DFT results

crystal  space group  system  functional  remark  result
β-Si3N4  -  Al interstitial, charge state +3, free-carrier scattering neglected, directionally averaged  PBEsol (partly with r²SCAN force constants) + T-matrix and Boltzmann transport  the same calculation in r2SCAN missed its lab check on dopants that give free carriers; the defect's scattering is probably a little low; this method makes the pure crystal's conductivity far too high  lattice heat conductivity for 1 × 10¹⁷ defects per cubic centimetre at 300 K 163 W m⁻¹ K⁻¹; lattice thermal conductivity κL (300 K, 1e18 defects/cm³) 161 W m⁻¹ K⁻¹; κph (T = 300 K, n_def = 1 × 10¹⁹ cm⁻³) 146 W m⁻¹ K⁻¹; κL at 300 K with 1 × 10²⁰ defects/cm³ 93.6 W m⁻¹ K⁻¹; phonon thermal conductivity at 300 K and a defect density of 1 × 10²¹ cm⁻³ 37.8 W m⁻¹ K⁻¹
monoclinic HfO2  No. 14  Y substituting for Hf, defects of charge -1 at 1×10²⁰ cm⁻³, no scattering by free electrons or holes, mean over crystal directions  HSE06 (partly with r²SCAN force constants) + T-matrix and Boltzmann transport  the same calculation in r2SCAN missed its lab check on dopants that give free carriers; the host's anharmonic force constants fit less well than usual  LTC at 300 K with the defect modelled solely by its mass difference ΔM 12.6 W m⁻¹ K⁻¹
C  Fd-3m  O on C's site, neutral, 2 unpaired electrons  PBEsol (partly with r²SCAN force constants) + T-matrix and Boltzmann transport  the same calculation in r2SCAN missed its lab check; leaves out scattering by the defect's spin or reorientation; from a small supercell, whose images affect the defect strongly  lattice heat conductivity for 1 × 10¹⁷ defects per cubic centimetre at 300 K 2300 W m⁻¹ K⁻¹; lattice thermal conductivity κL (300 K, 1e18 defects/cm³) 2210 W m⁻¹ K⁻¹; κph (T = 300 K, n_def = 1 × 10¹⁹ cm⁻³) 1690 W m⁻¹ K⁻¹; κL at 300 K with 1 × 10²⁰ defects/cm³ 808 W m⁻¹ K⁻¹; phonon thermal conductivity at 300 K and a defect density of 1 × 10²¹ cm⁻³ 314 W m⁻¹ K⁻¹
GaN  -  Li substituting for Ga, defects of charge -2 at 1×10²⁰ cm⁻³, no scattering by free electrons or holes, mean over crystal directions  PBEsol (partly with r²SCAN force constants) + T-matrix and Boltzmann transport  the same calculation in r2SCAN missed its lab check on dopants that give free carriers; the defect's scattering is probably a little low  lattice thermal conductivity at 300 K with defect scattering from force-constant changes only 122 W m⁻¹ K⁻¹
Ge  -  As at a substitutional site, [defect] = 1×10²⁰ cm⁻³, q = +1, ignoring scattering from mobile carriers  HSE06 (partly with r²SCAN force constants) + T-matrix and Boltzmann transport  the same calculation in r2SCAN missed its lab check on dopants that give free carriers  300 K lattice thermal conductivity with phonon MFPs boundary-limited to 20 nm 8.48 W m⁻¹ K⁻¹; 300 K lattice thermal conductivity with phonon MFPs boundary-limited to 100 nm 19.5 W m⁻¹ K⁻¹; 300 K lattice thermal conductivity with phonon MFPs boundary-limited to 1000 nm 37.5 W m⁻¹ K⁻¹
wurtzite ZnO  P63mc  Ge on Zn's site, charge +2, no free-carrier scattering, 1e20 defects/cm³, averaged over directions  HSE06 (partly with r²SCAN force constants) + T-matrix and Boltzmann transport  the same calculation in r2SCAN missed its lab check on dopants that give free carriers  LTC at 300 K with the defect modelled solely by its mass difference ΔM 53.9 W m⁻¹ K⁻¹
AlN  -  Bi substituting for Al, direction-averaged value for charge-neutral defects  HSE06 (partly with r²SCAN force constants) + T-matrix and Boltzmann transport  the same calculation in r2SCAN missed its lab check  lattice heat conductivity for 1 × 10¹⁷ defects per cubic centimetre at 300 K 335 W m⁻¹ K⁻¹; lattice thermal conductivity κL (300 K, 1e18 defects/cm³) 311 W m⁻¹ K⁻¹; κph (T = 300 K, n_def = 1 × 10¹⁹ cm⁻³) 233 W m⁻¹ K⁻¹; κL at 300 K with 1 × 10²⁰ defects/cm³ 95.2 W m⁻¹ K⁻¹; phonon thermal conductivity at 300 K and a defect density of 1 × 10²¹ cm⁻³ 21.7 W m⁻¹ K⁻¹
zinc-blende GaP  F-43m  Co on Ga's site, charge -1, 3 unpaired electrons, no free-carrier scattering  HSE06 (partly with r²SCAN force constants) + T-matrix and Boltzmann transport  the same calculation in r2SCAN missed its lab check on dopants that give free carriers; the defect's scattering is probably a little low; leaves out scattering by the defect's spin or reorientation; the change in the bonds probably reaches beyond the atoms calculated  lattice heat conductivity for 1 × 10¹⁷ defects per cubic centimetre at 300 K 114 W m⁻¹ K⁻¹; lattice thermal conductivity κL (300 K, 1e18 defects/cm³) 114 W m⁻¹ K⁻¹; κph (T = 300 K, n_def = 1 × 10¹⁹ cm⁻³) 111 W m⁻¹ K⁻¹; κL at 300 K with 1 × 10²⁰ defects/cm³ 90.9 W m⁻¹ K⁻¹; phonon thermal conductivity at 300 K and a defect density of 1 × 10²¹ cm⁻³ 44.6 W m⁻¹ K⁻¹